Simulation summary

r2SCAN+rVV10 predicts that the (0001) facet of TaNS (R$\bar{3}$m, rhombohedral) (S termination above Ta, from the bulk band edges) has an electron affinity of 5.63 eV. HSE06 hybrid DFT gives a (2 1 0)-oriented surface of cubic perovskite cesium cadmium fluoride (Pm3̄m, cubic) (terminated by F (out of CsF) over CdF (out of CdF₂) and CsF, from the bulk band edges) an electron affinity of 3.32 eV. HSE06 hybrid DFT predicts that the (100) facet of InCuSiTe$_4$ (I$\bar{4}$, tetragonal) (a half-occupied layer of Te termination above a half-occupied layer of Te and CuInSi, from the bulk band edges) has an electron affinity of 4.02 eV. r2SCAN meta-GGA predicts that the (10$\bar{1}$1) facet of AlScTeO$_6$ (P$\bar{3}$1c, trigonal) (a half-occupied layer of ScO$_2$ termination above Al, from the bulk band edges) has an electron affinity of 3.10 eV. HSE06 hybrid DFT predicts that the (0001) facet of Ba$_3$As$_2$O$_8$ (R$\bar{3}$m, rhombohedral) (Ba termination above 3 O, from the bulk band edges) has an electron affinity of -0.62 eV. r2SCAN+rVV10 gives the (010) facet of Al$_4$InSb$_5$ (Imm2, orthorhombic) (InSb termination above AlSb, from the bulk band edges) an electron affinity of 3.54 eV. HSE06 hybrid DFT gives the (101) facet of InPd$_2$Hf$_2$Sb (I$\bar{4}$2d, tetragonal) (a half-occupied layer of Pd termination above HfSb, from the bulk band edges) an electron affinity of 3.63 eV. r2SCAN meta-GGA predicts that the (011) surface of CsNa2BO3 (Pmmn) (ending in CsNa over O, from the bulk band edges) has an electron affinity of -1.40 eV. r2SCAN meta-GGA gives the (10-10) surface of AlPO4 (P6222) (ending in half a plane of AlP over 2 O, from the bulk band edges) an electron affinity of 2.05 eV. r2SCAN+rVV10 predicts that the (0001) facet of IrInSe$_3$ (R$\bar{3}$, rhombohedral) (a half-occupied layer of In termination above 3 Se, from the bulk band edges) has an electron affinity of 4.70 eV. HSE06 hybrid DFT gives the (101) surface of Ca3MgSi2O8 (P21/c) (ending in Ca over Ca2O2, from the bulk band edges) an electron affinity of -0.83 eV. r2SCAN+U predicts that the (131) surface of FeSbO4 (Cmmm) (ending in O over O and FeSb, from the bulk band edges) has an electron affinity of 4.77 eV. r2SCAN meta-GGA gives the (12$\bar{1}$) facet of Ge$_3$Si$_{13}$ (P1, triclinic) (Ge$_2$Si$_6$ termination above GeSi$_7$, from the bulk band edges) an electron affinity of 4.31 eV. HSE06 hybrid DFT predicts that the (10-12) surface of BiGeTe3 (P-31m) (ending in Te over BiGe, Te, Te and Te, from the bulk band edges) has an electron affinity of 4.28 eV. r2SCAN+U predicts that the (010) facet of Mn$_2$CaO$_4$ (Pbcm, orthorhombic) (a half-occupied layer of O termination above O, from the bulk band edges) has an electron affinity of 3.78 eV. HSE06 hybrid DFT gives the (101) facet of natisite-type TiNa$_2$GeO$_5$ (a half-occupied layer of Na termination above 2 O, from the bulk band edges) an electron affinity of 1.33 eV. r2SCAN+rVV10 predicts that the (102) facet of SnSrF$_4$ (P4/nmm, tetragonal) (F termination above F and F, from the bulk band edges) has an electron affinity of 2.80 eV. HSE06 hybrid DFT predicts that the (11$\bar{1}$) facet of Al$_2$Cu$_2$Te$_3$S (C2, monoclinic) (Cu termination above Te, from the bulk band edges) has an electron affinity of 3.67 eV. r2SCAN meta-GGA predicts that the (01$\bar{1}$2) facet of NaKSO$_4$ (P$\bar{3}$m1, trigonal) (2 O termination above O, from the bulk band edges) has an electron affinity of -0.56 eV. r2SCAN+rVV10 predicts that the (101) facet of Cd$_2$Mg$_2$Te$_3$Se (C2, monoclinic) (Cd2Mg2Te3Se termination above Cd2Mg2Te3Se, from the bulk band edges) has an electron affinity of 3.94 eV. HSE06 hybrid DFT gives the (101) facet of Fe$_3$YBa$_2$O$_8$ (P4/mmm, tetragonal) (O termination above YFeO, from the bulk band edges) an electron affinity of 2.56 eV. r2SCAN+rVV10 predicts that the (010) surface of β-ReCl4 (P2/c) (ending in Cl over Cl, from the bulk band edges) has an electron affinity of 5.28 eV. HSE06 hybrid DFT gives the (010) surface of Ba2SrAs4 (Fdd2) (ending in BaAs over SrAs2, from the bulk band edges) an electron affinity of 2.43 eV. r2SCAN+U predicts that the (001) facet of Co$_2$Ca$_3$O$_6$ (C2/c, monoclinic) (Ca termination above O, from the bulk band edges) has an electron affinity of 2.81 eV.